Computed values

LDA run on vanadium telluride (V₂Te₉) [C2/c, No. 15] (remark: doubtful: it includes the strain energy of another functional's geometry) finished: formation energy = -0.08 eV per atom
HSE run on Fe2Cr3O12 [P21/c] (remark: not the ground state) finished: formation energy = -1.48 eV per atom
r²SCAN-L run on Pd7PbAs2 [I4/mmm] finished: formation energy = -0.31 eV per atom
GGA-PBEsol run on Nb2CuAl3 [R-3m] finished: formation energy = -0.42 eV per atom
LAK run on PbSi₄C₃Ge₂ [Imm2, No. 44] (remark: doubtful: it includes the strain energy of another functional's geometry) finished: formation energy = 0.34 eV per atom
GGA-PBEsol run on Ni-Au-Sn compound NiAuSn [F-43m, No. 216] finished: formation energy = 0.08 eV per atom
PET-OMat-S (machine-learned potential) run on cesium rubidium strontium hydride (CsRbSrH₄) [Cmcm, No. 63] finished: formation energy = -0.31 eV per atom
GGA-PBEsol run on ZnCdSSe [P2/m, No. 10] finished: formation energy = -0.45 eV per atom